First-principles data

At the PET-MAD-S 1.6+D3(BJ) (machine-learned potential) level, the (110) surface of aluminum antimonide (AlSb) (19.8 Å thick film) shows a surface energy of 0.77 J m⁻².
At the PET-OMat-S (machine-learned potential) level, the (100) surface of rutile VO2 (P42/mnm) (6.9 Å film) shows a surface energy of 1.04 J m⁻².
At the DFT-PBEsol level, the (010) surface of α-vanadia (17.5 Å thick film) shows a surface energy of 0.70 J m⁻².
According to DFT-PBEsol, the (110) surface of SnP (I4mm) (8.1 Å film) has a surface energy of 0.61 J m⁻².
At the DFT-PBEsol level, the (111) surface of L12 TiPd3 (6.7 Å thick film) shows a surface energy of 1.95 J m⁻².
At the DFT (LDA) level, the (100) surface of AgLiS (Cmcm, no. 63) (9.0 Å thick film) shows a surface energy of 0.44 J m⁻².
According to DFT-PBEsol, the (110) surface of HZO (HfZrO4) (I4_1/a, no. 88) (3.6 Å thick film) has a surface energy of 0.99 J m⁻².
At the DFT-PBEsol level, the (001) surface of lautite (CuAsS) (5.5 Å thick film) shows a surface energy of 1.04 J m⁻².
At the DFT-PBEsol level, the (11-20) surface of GaAlN2 (P3m1, no. 156) (7.9 Å thick film) shows a surface energy of 2.13 J m⁻².
At the DFT-PBE level, the (11-20) surface of B3N2P (P3m1, no. 156) (4.1 Å thick film) (remark: doubtful: it includes the strain energy of another functional's geometry) shows a surface energy of 1.00 J m⁻².
In experiments on SiO2 (quartz, P3121), the mean surface energy is 0.78 J/m² (powder). According to BKS (force field), the (0001) surface of quartz (silicon dioxide) (P3_221, no. 154) (5.5 Å thick film) has a surface energy of 3.59 J m⁻².
At the PET-OMAD-S (machine-learned potential) level, the (11-20) surface of delta-WN (P-6m2) (10.0 Å film) shows a surface energy of 1.89 J m⁻².
At the DFT-r2SCAN level, the (110) surface of neodymium hexaboride (NdB6) (Pm-3m, no. 221) (5.8 Å thick film) (remark: doubtful: it includes the strain energy of another functional's geometry) shows a surface energy of 2.96 J m⁻².
At the PW91 level, the (100) surface of Si3C (Pmn2_1, no. 31) (10.0 Å thick film) (remark: doubtful: it includes the strain energy of another functional's geometry) shows a surface energy of 1.14 J m⁻².
At the DFT (LDA) level, the (010) surface of NbW (Cmme, no. 67) (4.6 Å thick film) (remark: doubtful: it includes the strain energy of another functional's geometry) shows a surface energy of 3.03 J m⁻².
At the optB88-vdW level, the (001) surface of W2MoSi6 (C222) (19.8 Å film) (remark: doubtful: it includes the strain energy of another functional's geometry) shows a surface energy of 2.07 J m⁻².
At the DFT-PBEsol level, the (11-20) surface of CdHgS2 (R3m) (6.2 Å film) shows a surface energy of 0.36 J m⁻².
At the PET-OMat-S (machine-learned potential) level, the (100) surface of Co2ZrSi2 (I4/mmm, no. 139) (5.6 Å thick film) shows a surface energy of 2.42 J m⁻².
At the DFT-PBEsol level, the (11-20) surface of InGaS3 (R3c, no. 161) (12.7 Å thick film) shows a surface energy of 0.26 J m⁻².
At the DFT-PBEsol level, the (100) surface of In2Al5 (C2/m, no. 12) (4.5 Å thick film) (remark: doubtful: it includes the strain energy of another functional's geometry) shows a surface energy of 0.93 J m⁻².
According to DFT-PBEsol, the (001) surface of dicobalt phosphide (Co2P) (Pnma, no. 62) (13.1 Å thick film) has a surface energy of 2.34 J m⁻².
At the EAM (force field) level, the (10-10) surface of C14 Laves phase TaCo2 (12.4 Å thick film) shows a surface energy of 2.35 J m⁻².
At the vdW-DF-cx level, the (100) surface of NbWSi4 (Cmmm, no. 65) (9.1 Å thick film) (remark: doubtful: it includes the strain energy of another functional's geometry) shows a surface energy of 2.62 J m⁻².
According to WC, the (11-20) surface of sodium yttrium fluoride (NaYF4) (R-3m, no. 166) (5.7 Å thick film) (remark: doubtful: it includes the strain energy of another functional's geometry) has a surface energy of 0.48 J m⁻².
At the DFT (LDA) level, the (001) surface of delta′-dititanium nitride (4.4 Å thick film) shows a surface energy of 2.24 J m⁻².
According to PET-MAD-S 1.6 (machine-learned potential), the (001) surface of Hf2TiN3 (Immm, no. 71) (9.4 Å thick film) has a surface energy of 3.00 J m⁻².
According to DFT-PBE, the (11-20) surface of boron phosphide (BP) (R-3m, no. 166) (6.4 Å thick film) has a surface energy of 1.89 J m⁻².
At the DFT-PBEsol level, the (110) surface of ZrTiSi4 (F222, no. 22) (8.6 Å thick film) (remark: doubtful: it includes the strain energy of another functional's geometry) shows a surface energy of 2.26 J m⁻².
At the DFT (LDA) level, the (010) surface of InGa4P3As2 (Cm, no. 8) (7.9 Å thick film) (remark: doubtful: it includes the strain energy of another functional's geometry) shows a surface energy of 0.82 J m⁻².
At the DFT-r2SCAN level, the (111) surface of antifluorite magnesium stannide (Fm-3m, no. 225) (7.9 Å thick film) shows a surface energy of 0.51 J m⁻².
According to DFT-PBEsol, the (10-10) surface of KSnAs (P63mc) (7.1 Å film) has a surface energy of 0.55 J m⁻².
According to rigid-ion Morse (force field), the (0001) surface of alpha-quartz germanium oxide (5.8 Å thick film) has a surface energy of 2.29 J m⁻².